Computed values

CoPt3Ni2Cu6 (space group Pmm2) (-1.2% biaxial strain in the (100) plane) was studied in PBEsol, where its distance from Ni to its farthest first-shell neighbor equals 2.668 angstrom and its out-of-plane strain normal to (100) equals 1.260 %.

Within LDA, monoclinic ordered NiGe$_{0.25}$Si$_{0.75}$ (space group Pm, #6) (+1.5% axial strain in the [001] direction) is found to have a distance from Ni to its farthest first-shell neighbor of 2.748 angstrom and a mean lateral strain ε$_{lat}$ of -0.449 %.

monoclinic Pd$_{3}$Ni$_{3}$GeSi$_{2}$ (space group Pm, #6) (+3% axial strain in the [100] direction) was studied in PBEsol, where its distance from Ni to its farthest first-shell neighbor equals 2.883 angstrom and its mean lateral strain ε$_{lat}$ equals -1.244 %.

orthorhombic PtNi$_{5}$ (space group Cmmm, #65) (+1% axial strain in the [001] direction) was studied in PBE, where its distance from Ni to its farthest first-shell neighbor equals 2.592 angstrom and its mean lateral strain ε$_{lat}$ equals -0.355 %.

Within PBE, orthorhombic HfNiSi$_{2}$ (space group Pmn2$_{1}$, #31) is found to have a distance from Ni to its farthest first-shell neighbor of 2.608 angstrom.

MnFe2Pt4Ni5 (space group Pmm2) (-3% uniaxial strain along [100]) was studied in PBEsol, where its distance from Ni to its farthest first-shell neighbor equals 2.736 angstrom and its mean lateral strain ε$_{lat}$ equals 1.182 %.

Within r2SCAN, monoclinic PdNi$_{3}$Si$_{4}$ (space group Pm, #6) (+2.4% axial strain in the [001] direction) is found to have a distance from Ni to its farthest first-shell neighbor of 2.814 angstrom and a mean lateral strain ε$_{lat}$ of -0.780 %.

Within PBE, orthorhombic Mn$_{2}$CoNi (space group Pmmm, #47) (biaxial ε$_{∥}$ = +1.5%, (100) plane) is found to have a distance from Ni to its farthest first-shell neighbor of 2.565 angstrom and an out-of-plane strain normal to (100) of -0.354 %.

monoclinic TiPtNi$_{2}$Si$_{4}$ (space group Pm, #6) (+0.75% axial strain in the [001] direction) was studied in PBEsol, where its distance from Ni to its farthest first-shell neighbor equals 2.450 angstrom and its mean lateral strain ε$_{lat}$ equals -0.350 %.

orthorhombic PtNiS$_{2}$ (space group Pmmm, #47) (biaxial ε$_{∥}$ = -1.5%, (001) plane) was studied in PBEsol, where its distance from Ni to its farthest first-shell neighbor equals 2.155 angstrom and its out-of-plane strain normal to (001) equals 1.279 %.

orthorhombic MnCoNi$_{2}$ (space group Pmmm, #47) was studied in PBEsol (remark: not the ground state), where its distance from Ni to its farthest first-shell neighbor equals 2.526 angstrom.

orthorhombic MnCoNi$_{6}$ (space group Pmm2, #25) (+1% axial strain in the [010] direction) was studied in PBEsol, where its distance from Ni to its farthest first-shell neighbor equals 2.551 angstrom and its mean lateral strain ε$_{lat}$ equals -0.290 %.